- C interstitial near the SiO2/4H-SiC(11-20) interface, 2.5 Å into the amorphous SiO2 from interface 2, bonded to 2 O + 1 Si at charge +2, bonded to 2 O + 1 Si at charge -2: HSE (remark: one site in one model; one charge is only metastable; includes a wider rearrangement of the stack; its rebonding leaves an atom further out short of a bond; the defect moves or rebonds away from this site; not converged with the cell's size; this method missed its lab check) mass-weighted displacement ΔQ between the charge states (+2/+1) 1.7 amu^½ Å
- zinc(II) oxide, O-site vacancy adjacent to substitutional In on the Zn site, net spin 1 μB at charge +2 and 0 μB at charge +1: HISS (remark: one charge is never the lowest (negative U); the pair isn't bound at some charges) mass-weighted displacement ΔQ between the charge states (+2/+1) 5.04 amu^½ Å, largest displacement of an atom between the charge states (+2/+1) 0.30 Å
- 4H-carborundum, native C interstitial adjacent to substitutional P on the C site, on the quasi-cubic site of C, net spin 1 μB at charge +2 and 0 μB at charge +1, in a metastable form at charge +1: DD-r2SCAN (remark: the pair isn't bound at some charges) mass-weighted displacement ΔQ between the charge states (+2/+1) 1.46 amu^½ Å, largest displacement of an atom between the charge states (+2/+1) 0.32 Å
- β-trisilicon tetranitride (space group #176), Si-on-N antisite defect adjacent to substitutional Mg on the Si site, on the N site with 3 Si neighbours at a mean 1.73 Å, net spin 1 μB at charge 0 and 0 μB at charge -1, in a metastable form at charge 0: DD-r2SCAN (remark: it has rearranged away from the named sites) mass-weighted displacement ΔQ between the charge states (0/-1) 2.84 amu^½ Å, largest displacement of an atom between the charge states (0/-1) 0.46 Å
- rutile stannic oxide (space group #136), substitutional Fe on the Sn site, net spin 3 μB at charge +1 and 4 μB at charge 0: r²SCAN mass-weighted displacement ΔQ between the charge states (+1/0) 1.41 amu^½ Å, largest displacement of an atom between the charge states (+1/0) 0.11 Å
- rutile (titania), substitutional Pd on the Ti site, net spin 0 μB at charge 0 and 1 μB at charge -1: r²SCAN (remark: depends on the cell's size) mass-weighted displacement ΔQ between the charge states (0/-1) 1.68 amu^½ Å, largest displacement of an atom between the charge states (0/-1) 0.11 Å
- bixbyite indium sesquioxide (space group #206), F interstitial, net spin 2 μB at charge +1 and 1 μB at charge 0: DD-r2SCAN (remark: the same atoms are lower as another defect) mass-weighted displacement ΔQ between the charge states (+1/0) 3.22 amu^½ Å, largest displacement of an atom between the charge states (+1/0) 0.19 Å
- O interstitial near the Al2O3/4H-SiC(0001) interface, 0.4 Å into the amorphous Al2O3 from interface 2, the C face, (000-1), of 4H-SiC against Al2O3, bonded to 1 C + 2 Si at charge +2, bonded to 1 Al + 1 C at charge -2: HSE (remark: one site in one model; its depth differs with its charge; this method missed its lab check; includes rebonding) mass-weighted displacement ΔQ between the charge states (+2/0) 15.1 amu^½ Å
- N vacancy in the vicinity of the a-Si3N4/a-Al2O3 interface, 4.1 Å into the amorphous Si3N4 from interface 2, at a site bonded to 2 Si: HSE (remark: one site in one model; the glass itself may hold the carrier; its rebonding leaves an atom further out short of a bond; not converged with the cell's size; this method missed its lab check; includes rebonding) mass-weighted displacement ΔQ between the charge states (+3/+1) 6.0 amu^½ Å
- C (space group Fd-3m), Zn on C's site, net spin 1 μB at charge -1 and 0 μB at charge -2: HISS mass-weighted displacement ΔQ between the charge states (-1/-2) 0.59 amu^½ Å, largest displacement of an atom between the charge states (-1/-2) 0.06 Å
- InGaZnO4 (space group P2/m), Mg on Zn's site next to interstitial F, with its cations ordered, net spin 2 μB at charge +1 and 1 μB at charge 0, in a metastable form at charge 0: DD-r2SCAN (remark: the same atoms are lower as another defect; the spin is unsure) mass-weighted displacement ΔQ between the charge states (+1/0) 3.61 amu^½ Å, largest displacement of an atom between the charge states (+1/0) 0.24 Å
- aluminium nitride, native Al interstitial, net spin 0 μB at charge +3 and 1 μB at charge +2, in a metastable form at charge +2: HISS (remark: one charge is never the lowest (negative U)) mass-weighted displacement ΔQ between the charge states (+3/+2) 5.33 amu^½ Å, largest displacement of an atom between the charge states (+3/+2) 0.65 Å
- ferroelectric orthorhombic hafnium dioxide, substitutional Al on the Hf site, net spin 2 μB at charge +1 and 1 μB at charge 0: DD-r2SCAN (remark: the same atoms are lower as another defect) mass-weighted displacement ΔQ between the charge states (+1/0) 3.20 amu^½ Å, largest displacement of an atom between the charge states (+1/0) 0.17 Å
- oxygen interstitial near the interface between orthorhombic HfO2(100) and amorphous SiO2, 4.8 Å into the amorphous SiO2 from interface 1, bonded to 2 Si at charge 0, bonded to 2 Si at charge -2: HSE (remark: one site in one model; the defect moves or rebonds away from this site; its depth differs with its charge; this method missed its lab check; includes rebonding) mass-weighted displacement ΔQ between the charge states (0/-2) 25.9 amu^½ Å
- interstitial H near the interface of ZrO2/SiO2 on Si(001), 4.9 Å into the amorphous ZrO2 from interface 2, the first interface of SiO2 with ZrO2, bonded to 1 O at charge +1, bonded to 3 Zr at charge -1: HSE (remark: one site in one model; this method missed its lab check; includes rebonding) mass-weighted displacement ΔQ between the charge states (+1/-1) 7.6 amu^½ Å
- gallium(III) nitride, native Ga interstitial adjacent to substitutional P on the N site, net spin 1 μB at charge +2 and 0 μB at charge +1: r²SCAN (remark: one charge is never the lowest (negative U)) mass-weighted displacement ΔQ between the charge states (+2/+1) 4.45 amu^½ Å, largest displacement of an atom between the charge states (+2/+1) 0.49 Å
- Zn on Al's site near the interface of amorphous Al2O3 on amorphous In3GaZn2O8, 0.3 Å into the amorphous In3GaZn2O8 from interface 1, at a site bonded to 5 O: HSE (remark: one site in one model; involves a charge at which the stack's own anions bond to each other; not converged with the cell's size; this method missed its lab check; includes rebonding) mass-weighted displacement ΔQ between the charge states (+1/-1) 16.7 amu^½ Å
- zinc-blende GaAs (space group F-43m), Cu on Ga's site next to interstitial H, net spin 1 μB at charge 0 and 0 μB at charge -1: HISS mass-weighted displacement ΔQ between the charge states (0/-1) 2.06 amu^½ Å, largest displacement of an atom between the charge states (0/-1) 0.08 Å
- zinc-blende GaP (space group F-43m), interstitial H, net spin 0 μB at charge +1 and 1 μB at charge 0, in a metastable form at charge +1: HISS (remark: one charge is never the lowest (negative U)) mass-weighted displacement ΔQ between the charge states (+1/0) 3.73 amu^½ Å, largest displacement of an atom between the charge states (+1/0) 0.42 Å
- hafnium zirconate (space group #7), zirconium–oxygen divacancy, on the O site with 1 Hf + 2 Zr neighbours at a mean 2.11 Å, net spin 0 μB at charge -2 and 1 μB at charge -3: HSE mass-weighted displacement ΔQ between the charge states (-2/-3) 3.01 amu^½ Å, largest displacement of an atom between the charge states (-2/-3) 0.29 Å
- tetragonal strontium titanium oxide, substitutional Ru on the Ti site, net spin 3 μB at charge +1 and 2 μB at charge 0: r²SCAN (remark: depends on the cell's size; may include a distortion of the host itself) mass-weighted displacement ΔQ between the charge states (+1/0) 1.71 amu^½ Å, largest displacement of an atom between the charge states (+1/0) 0.08 Å
- interstitial H near the interface of amorphous HfO2 on amorphous Al2O3, 1.1 Å into the amorphous Al2O3 from interface 1, bonded to 1 O at charge +1, bonded to 1 Al + 1 Hf at charge -1: HSE (remark: one site in one model; its depth differs with its charge; this method missed its lab check; includes rebonding) mass-weighted displacement ΔQ between the charge states (+1/-1) 19.6 amu^½ Å
- low quartz (silicon dioxide), H interstitial adjacent to substitutional Ge on the Si site, net spin 1 μB at charge 0 and 0 μB at charge -1: DD-r2SCAN (remark: it has rearranged away from the named sites; one charge is never the lowest (negative U)) mass-weighted displacement ΔQ between the charge states (0/-1) 5.21 amu^½ Å, largest displacement of an atom between the charge states (0/-1) 0.53 Å
- Ge-on-In substitutional defect near the amorphous HfO2/amorphous In3GaZn2O8 heterointerface, 0.7 Å into the amorphous In3GaZn2O8 from interface 2, at a site bonded to 6 O: HSE (remark: one site in one model; one charge is only metastable; this method missed its lab check; includes rebonding) mass-weighted displacement ΔQ between the charge states (+1/-1) 17.1 amu^½ Å